First-principles data

- O vacancy near the interface of a SiO₂ layer on the polar faces of GaN, interface 1, GaN (0001) (Ga face)/amorphous SiO₂, d = 4.4 Å into the SiO₂, site bonded to 2 Si atoms: r2SCAN (remark: one site in one model; shallow levels aren't counted; the defect moves or rebonds away from this site) stable charge state across the GaN band gap 2 e
- an N dangling bond (backed by three Ga) with added H near the interface of Al2O3 on GaN(0001), 1.2 Å into the GaN from interface 2, the N face, (000-1), of GaN against Al2O3: HSE06 (remark: one site in one model; shallow levels aren't counted; a lower structure may be missing) stable charge state across the GaN band gap 0.00 e
- HfO₂/GaN(0001) interface with a nearby oxygen vacancy, interface 1, GaN (0001) (Ga face)/amorphous HfO₂, d = 2.5 Å into the HfO₂, site bonded to 3 Hf atoms: HSE06 (remark: one site in one model; shallow levels aren't counted; a lower structure may be missing) stable charge state across the GaN band gap 2 e
- Si on Ga's site near the interface of Si3N4 on the polar faces of GaN, interface 1: Ga-polar GaN(0001) against Si₃N₄, site 5.9 Å into GaN with 4 N neighbours: HSE06 (remark: one site in one model; shallow levels aren't counted) stable charge state across the GaN band gap 1 e
- vacant N site close to the coherent, pseudomorphic Al₀.₂₅Ga₀.₇₅N/GaN(0001) interface, interface 2: N-polar GaN(0001̄) against Al₀.₂₅Ga₀.₇₅N, site 3.6 Å into GaN with 4 Ga neighbours: r2SCAN (remark: one site in one model; shallow levels aren't counted) stable charge state across the GaN band gap 1 e
- vacant N site close to the coherent, pseudomorphic Al₀.₅Ga₀.₅N/GaN(0001) interface, 1.0 Å into the Al₀.₅Ga₀.₅N from interface 1, the Ga-face (0001) of GaN against Al₀.₅Ga₀.₅N, site bonded to 1 Al + 3 Ga: r2SCAN (remark: one site in one model; shallow levels aren't counted) stable charge state across the GaN band gap 1 e
- N dangling bond (backed by three Ga) with added H near the interface of Al2SiO5 on GaN(0001), 1.2 Å inside GaN from interface 2, Al₂SiO₅/GaN on the (0001̄) N face: r2SCAN (remark: one site in one model; shallow levels aren't counted; a lower structure may be missing) stable charge state across the GaN band gap 0.00 e